[DFT (PBEsol)] PdSnTi6 in P3: volume per atom = 16.4 Å³ per atom